Within r²SCAN+rVV10, the reaction O-H* + Ta(NMe2)5 → O-Ta(NMe2)4* + HNMe2 (first ligand exchange) on non-crystalline SiO2 bearing 4.1 surface OH groups per nm² (A_cell = 1.45 nm²) (remark: this method missed its lab check on barriers; a barrierless path may exist; a lower path may exist; one patch of a glass that a learned potential made) is found to have an activation barrier (from the adsorbed state) of 0.02 eV, a transition-state energy (relative to the separated reactants) of -1.24 eV, a reverse barrier (from the adsorbed products) of 0.72 eV and an overall barrier (largest rise from any state to a later one, desorption included) of 0.49 eV. the gas-phase protolysis Sc(Me-amd)Cp2 + HCOOH → Sc(Me-amd)(HCOO)Cp + CpH (Me-amd: N,N'-dimethylacetamidinate) was studied in transition-state theory with Eckart tunneling on PBE0-D3(BJ)//ωB97X-D3(BJ) (remark: the same calculation in ωB97M-V missed its lab check on rates), where its log10 of the rate constant in cm³ molecule⁻¹ s⁻¹ (100 °C, high-pressure limit) equals -16.8, its log10 of the rate constant in cm³ molecule⁻¹ s⁻¹ (200 °C, high-pressure limit) equals -16.5, its log10 of the rate constant in cm³ molecule⁻¹ s⁻¹ (300 °C, high-pressure limit) equals -16.2 and its log10 of the rate constant in cm³ molecule⁻¹ s⁻¹ (400 °C, high-pressure limit) equals -16.0. iron [Im-3m] ((110)[001] shear loading, all other σij = 0) was studied in PBEsol, where its distance between the Fe-Fe neighbours that the load stretches most (at 17.5% shear strain) equals 2.687 Å and its distance between the Fe-Fe neighbours that the load stretches most (at 21% shear strain) equals 2.745 Å. an O vacancy with two H inside, in amorphous InGaZnO (cation ratio In:Ga:Zn = 1:1:4) was studied in HSE06 (remark: a learned potential made the glass; not checked against measurements), where its standard deviation over sites of the lowest single-hop barrier (charge 0, from two H on metals to one H on metal and a hydroxyl) equals 0.24 eV. Within RPBE + transition-state theory with a kT/h prefactor, a regular C-O bond near the interface of SiO2 on 4H-SiC(1-100) (0.4 Å into the amorphous SiO2 from interface 1, total charge 0, reaction: C-O + HF → C-F + H-O) (remark: one path at one site in one model; may include a change elsewhere in the stack; not checked against measurements) is found to have a log10 of the zero-point-corrected forward rate per second (at 125 °C) of -9.4, a log10 of the zero-point-corrected forward rate per second (at 400 °C) of 0.0, a log10 of the zero-point-corrected reverse rate per second (at 125 °C) of 3.8 and a log10 of the zero-point-corrected reverse rate per second (at 400 °C) of 7.7. gaseous GaMe(NMe3) (name: methyl(trimethylamine)gallium) was studied in G0W0@ωB97X-D3(BJ)//ωB97X-D3(BJ) (remark: not checked against measurements), where its binding energy of occupied level 2 (counted from the highest, with levels of like energy grouped) equals 9.5 eV, its binding energy of occupied level 3 (counted from the highest, with levels of like energy grouped) equals 12.1 eV, its binding energy of occupied level 4 (counted from the highest, with levels of like energy grouped) equals 12.9 eV, its binding energy of occupied level 5 (counted from the highest, with levels of like energy grouped) equals 13.5 eV, its binding energy of occupied level 6 (counted from the highest, with levels of like energy grouped) equals 13.8 eV and its binding energy of occupied level 7 (counted from the highest, with levels of like energy grouped) equals 14.6 eV. Within LAK on r²SCAN geometries, an O atom (bonded to 1 In and 2 Ga; 3.27 Å from the defect) at interstitial H (charge -1; as H on metal; nearest metals Ga at 1.7 Å, In at 1.9 Å, Ga at 3.0 Å, Ga at 3.3 Å and In at 3.3 Å) in In-Ga-O in the amorphous phase (In:Ga at. ratio 1:2) (remark: such values missed their lab check; a learned potential made the glass; usually not the lowest form at this charge) is found to have a quadrupole coupling C_Q of ¹⁷O of 4.65 MHz. The etch step NF3(g) → 2 F (each on 1 Ti) + NF (on 1 O), with the surface's Ti-O and Ti-O parted (NF3 breaking its N-F bond) on bare anatase TiO2(001) (1.28 nm² cell) was studied in transition-state theory on rev-vdW-DF2//r²SCAN+rVV10 (remark: not checked against measurements; the surface is metastable, as it has a lower form), where its log10 of the rate of crossing the barrier in s⁻¹ (from the gas at 1 Torr, per free site, 25 °C) equals 0.7, its log10 of the rate of crossing the barrier in s⁻¹ (from the gas at 1 Torr, per free site, 250 °C) equals 0.9, its log10 of the rate of crossing the barrier in s⁻¹ (from the gas at 1 Torr, per free site, 600 °C) equals 1.2, its log10 of the rate constant of crossing the barrier in s⁻¹ (from the adsorbed state, 25 °C) equals 8.8 and its log10 of the rate constant of crossing the barrier in s⁻¹ (from the adsorbed state, 250 °C) equals 10.1. the first transition state in the aqueous cleavage of the Ge-Ge bond of Ge(OH)F2-GeH3 (a cluster model of germanium) by F⁻ (3 further explicit waters, etchant at 1 mol/L, associative path; at this point: Ge-F forms and Ge-O forms) was studied in ωB97M-V/SMD//B3LYP-D4, where its Ge-Ge Wiberg bond order (bond to the leaving group) equals 0.91, its intrinsic atomic orbital charge on the central Ge equals 1.42 e and its intrinsic atomic orbital charge on the leaving Ge equals 0.24 e. polar orthorhombic (Pca21) ZrO2 with Sc on 12.5% of the cation sites and compensating vacancies on 3.12% of the O sites (biaxially strained (0%) (111) film, single Zr28Sc4O62 SQS, coherent polarization reversal by exchange of the polar and nonpolar spacer layers) was studied in r²SCAN+rVV10 (remark: not checked against measurements; the polar phase is strongly distorted), where its switching barrier equals 29.2 meV per formula unit, its energy of the reversed state relative to the start, with the dopants left in place equals 27.7 meV per formula unit, its spontaneous polarization (half the charge switched along c) equals 38.3 μC/cm² and its spontaneous polarization (normal to the film) equals 22.3 μC/cm². Cr replacing Re at the I2 fault, (0001) plane, in rhenium [P63/mmc] was studied in RPBE on r²SCAN geometries (remark: not checked against measurements; this method finds another magnetic state), where its segregation energy (on the site nearest the fault plane, negative if bound) equals -0.194 eV. cubic BN (F-43m) with Si on 6.25% of the B sites (5.3×10²¹ cm⁻³) (periodic array of neutral dopants, at the undoped r2SCAN lattice, no spin-orbit coupling) was studied in HSE06 on r²SCAN geometries (remark: this method missed its lab check; the Fermi level is uncertain), where its Fermi level above the valence band edge equals 6.582 eV. A Ga atom (bonded to 4 O at 1.81 to 1.91 Å; 3.0 Å from the defect's centre; 2.1 Å into the amorphous In3GaZn2O8 from the interface) at an O vacancy (charge +2; 0.6 Å into the amorphous In3GaZn2O8 from the interface) in a stack of amorphous Al2O3 on amorphous In3GaZn2O8 was studied in PBEsol ΔSCF on HSE06 geometries (remark: atoms' shifts narrowly missed their lab check; one small model of the interface; includes a wider rearrangement of the stack; atoms move off their sites), where its core-level Ga 2p binding-energy shift (relative to the same atom without the defect) equals 0.07 eV, its initial-state part of the Ga 2p shift (relative to the same atom without the defect) equals 0.17 eV and its final-state (screening) part of the Ga 2p shift (relative to the same atom without the defect) equals -0.10 eV. Within r2SCAN, a free-standing 1.12 nm thick (101) film of CuAl2 [I4/mcm] (18 atomic layers, both faces Al-terminated and cut 0.34 Å above the next Cu layer, with 4.3 O atoms/nm² adsorbed in an ordered layer on the top face, 300 K, current along [010]) (remark: not checked against measurements; for the clean film: partly reconstructed from the ideal cut) is found to have a ratio to the clean film's ballistic conductance (along the same crystal direction) of 0.864. Within HSE06, Rh on the Zr site (Rh_Zr) in monoclinic zirconia (charge +1, spin 1, about C1 symmetry, nucleus: O with 1 Rh at 2.08 Å and 3 Zr at 2.18 to 2.32 Å, 2.08 Å from the atom with the most spin) is found to have a net p spin on the atom (in its PAW sphere) of 0.011 electrons. Within HSE06, interstitial H near the interface of HfO2/SiO2 on Si0.75Ge0.25(001) strained to Si (0.1 Å into the Si0.75Ge0.25 from interface 1, the upper (001) face of Si0.75Ge0.25 against SiO2, bonded to 1 Ge + 1 Si at charge +1, bonded to 1 Si at charge -1) (remark: one site in one model) is found to have a net spin moment (charge state 0) of 1 μB, a length of the H atom's shortest bond, to Si (charge state 0) of 1.481 Å, an intrinsic atomic orbital (IAO) charge of the H atom (charge state 0) of -0.14 e and a largest Hirshfeld spin of one atom, on Ge (charge state 0) of 0.44 μB.